Simulation summary

Task: estimate the r2SCAN result for the neutral Te vacancy (VTe) in In2TeSe (R-3m) (28-atom supercell, referenced to the pure elements).
Answer: E_form 1.22 eV

Task: estimate the r2SCAN result for the neutral Pd vacancy (VPd) (site 4 of 4) in Mg2TaPd9 (P4/mmm) (24-atom supercell, referenced to the pure elements).
Answer: E_form 1.83 eV

Task: estimate the r²SCAN+rVV10 result for a neutral Ge antisite on the Si site (GeSi) (site 1 of 4) in Ge2Si (Cm) (Ge-rich limit, 72-atom supercell).
Answer: E_form 0.06 eV

Task: estimate the PBEsol result for neutral H in an interstitial position (H_i) in Cd4Se3Te (Pm) (32-atom supercell, referenced to the pure elements).
Answer: E_form 1.71 eV

Task: estimate the PBEsol result for a neutral Cu-on-Ag antisite (site 1 of 4) in Ag7Cu (P-1) (24-atom cell, Cu-rich).
Answer: E_form 0.35 eV

Task: estimate the r²SCAN+D4+SOC result for the neutral Bi vacancy (VBi) (site 1 of 2) in BiTe2 (C2/m) (Te-rich limit, 36-atom supercell) (remark: doubtful: it includes the strain energy of another functional's geometry).
Answer: E_form 1.09 eV

Q: What does PET-MAD-S 1.6 (machine-learned potential) give for a neutral Y-on-In antisite (site 1 of 4) in MgY2In9 (P4/mmm) (24-atom cell, from the pure elements)?
A: The E_form is -1.00 eV.

Task: estimate the PBEsol result for neutral N in an interstitial position (N_i) in Ti3Al (P63/mmc) (Al-rich limit, 24-atom supercell).
Answer: E_form -4.03 eV

Task: estimate the SCAN+rVV10 result for the neutral As vacancy (VAs) (site 1 of 4) in BeAs2 (P21/c) (As-rich limit, 48-atom supercell) (remark: doubtful: it includes the strain energy of another functional's geometry).
Answer: E_form 3.04 eV

Q: What does AM05 give for neutral B in an interstitial position (B_i) in CaYIr4 (F-43m) (24-atom supercell, referenced to the pure elements) (remark: doubtful: it includes the strain energy of another functional's geometry)?
A: The E_form is 1.26 eV.

Q: What does SOGGA11 give for the neutral Se self-interstitial (Se_i) in Pb8S5Se3 (P-1) (32-atom supercell, referenced to the pure elements) (remark: doubtful: it includes the strain energy of another functional's geometry)?
A: The E_form is 2.02 eV.

Q: What does vdW-DF3-opt2 give for the neutral N vacancy (VN) in antiperovskite Ca3GeN (35-atom supercell, referenced to the pure elements) (remark: doubtful: it includes the strain energy of another functional's geometry)?
A: The E_form is 1.63 eV.

Task: estimate the r2SCAN result for a neutral Ti vacancy in TiTaNb3 (P-1) (30-atom cell, from the pure elements).
Answer: E_form 2.96 eV

Q: What does BLYP give for the neutral Sr vacancy (VSr) in SrCa2Pt (Pnma) (32-atom supercell, referenced to the pure elements) (remark: doubtful: it includes the strain energy of another functional's geometry)?
A: The E_form is 1.51 eV.

Q: What does r2SCAN give for a neutral vanadium antisite on the Au site in V5Au (Cmmm) (Au-rich limit, 24-atom supercell)?
A: The E_form is 0.03 eV.

Task: estimate the r2SCAN result for the neutral In vacancy (VIn) (site 3 of 8) in Au5In8Sb2 (Cm) (45-atom supercell, referenced to the pure elements).
Answer: E_form 0.45 eV